formula; space group; system; method; remark; result
Fe4Pd5 (100); I4/mmm; -; r2SCAN meta-GGA; -; surface energy σ 1.85 J m-2
Sb2O2(SO4); C2/c; start: r²SCAN; G0W0@r2SCAN; -; "minimum direct gap from r²SCAN-based G₀W₀ 5.62 eV; difference between the direct and fundamental band gaps (G0W0 from r2SCAN) 0.13 eV"
Na2SrMnV2O8; P21/c; interstitial Si; r2SCAN+U; with one V atom pushed out of its site, with the framework broken; E_b of one added Si atom 0.20 eV
MnCo5Ga4; R-3m; -; r2SCAN meta-GGA; -; mean atomic volume 11.7 Å3/atom
Cu2SnSeS2 (100); Cmc21; -; r2SCAN meta-GGA; -; surface energy σ 0.31 J m-2
MnPd4; Cmmm; -; r2SCAN meta-GGA; -; "shear elastic modulus 61 GPa; modulus of elasticity 163 GPa"
Lu8Y7MoO24 (0001); P-3m1; -; r2SCAN meta-GGA; may be polar; surface energy σ 1.33 J m-2
Zr3Cu3O; Fd-3m; -; r2SCAN+rVV10; -; mean atomic volume 14.7 Å3/atom
Ba3Mn2O8 (0001); R-3m; -; r2SCAN meta-GGA; -; "E_ads (H2O, metal/metalloid ion site) -0.86 eV; E_ads (NH3, metal/metalloid ion site) -0.57 eV; adsorption energy difference (H2O minus NH3) at a metal or metalloid cation site -0.30 eV"
orthorhombic Ba2SiO4; Pnma; -; r2SCAN+rVV10; -; electron band mass 0.72 mₑ
chalcopyrite CdSiAs2; -; -; r2SCAN+D4; -; incompressibility 71 GPa
ScTiN2 (10-14); R-3m; -; r2SCAN meta-GGA; -; surface energy σ 1.41 J m-2